We ran HSE06 on the Ta5W3 (110) surface (P4/mmm) (4.6 Å thick film) (remark: doubtful: it includes the strain energy of another functional's geometry) and found that its specific surface energy is 2.99 J/m².
When a phosphorus-for-tellurium substitution (P_{Te}) in BiGeTe3 (P-31m) (1-in-18 replacement) is calculated with vdW-DF-cx, the computed largest E_g near the Fermi energy is 0.377 eV and the computed ε(lowest unoccupied) − ε(highest occupied) is 0.000 eV.
When a zirconium-for-strontium substitution (Zr_{Sr}) in SrZn5 (P6/mmm) (1-in-6 replacement) is calculated with HSE06, the density of electronic states g(E) within roughly 0.4 eV on either side of the Fermi level is 0.333 states/eV per atom.
When the Ba2O2S2Si (010) surface (P2_1/m) (15.1 Å thick film) is calculated with LDA (remark: doubtful: it includes the strain energy of another functional's geometry), the specific surface energy is 0.57 J/m².
We ran OFR2 on a neutral native antimony interstitial (Sb_{i}) in AuPt12Sb3 (P4/mmm) (relative to the pure elements, supercell of 32 atoms) (remark: doubtful: it includes the strain energy of another functional's geometry) and found that its ΔE_f is 6.29 eV.
When AsLa4S2Sn (P2/m) is calculated with r²SCAN, the length of lattice vector a is 7.497 Å, the b-axis length is 4.378 Å and the length of lattice vector c is 7.589 Å.
When Y2Hf2N3 (C2/m) is calculated with EV93, the density of electronic states g(E) within roughly 0.2 eV on either side of the Fermi level is 0.326 states/eV per atom.
We ran r²SCAN on the FeGeTa (10-10) surface (P-62m) (5.4 Å thick film) (remark: doubtful) and found that its specific surface energy is 2.11 J/m².